{"compound": "amorphous Al2O3 between Mo(110) electrodes with 6.2 more O per nm²", "system": "Mo atom (bonded to 2 O at 2.15 to 2.25 Å and 7 Mo at 2.54 to 3.12 Å; 3.0 Å from the defect's centre; in the electrode's outer plane) at La on Mo's site (0.6 Å outside the electrode's outer plane) in a stack", "method": "r2SCAN ΔSCF", "remark": "atoms' shifts narrowly missed their lab check; one small model of the interface; the stack has a lower, rebuilt form", "ΔBE (Mo 3d, same atom, with defect minus without) [eV]": -0.33}